| Formula | Case | Theory | Remark | Preferred charge state in the p-type limit (Fermi level at the Al₀.₂₅Ga₀.₇₅N VBM) [e] | Stable charge q at the Al₀.₂₅Ga₀.₇₅N conduction-band edge Fermi level position [e] |
|---|---|---|---|---|---|
| a Ga dangling bond (backed by three N) with added Cl near the interface of Si3N4 on the polar faces of Al0.25Ga0.75N | 0.6 Å into the Al0.25Ga0.75N from interface 1, the metal face, (0001), of Al0.25Ga0.75N against Si3N4 | TASK | one site in one model; shallow levels aren't counted; a lower structure may be missing; the passivant also bonds to other atoms; the carrier is trapped on other atoms nearby | 1 | 0.00 |
| Al on Si's site near the interface of SiO2 on the polar faces of Al0.25Ga0.75N | 5.9 Å into the amorphous SiO2 from interface 1, the metal face, (0001), of Al0.25Ga0.75N against SiO2, at a site bonded to 4 O | HSE06 | one site in one model; shallow levels aren't counted | 1 | -1 |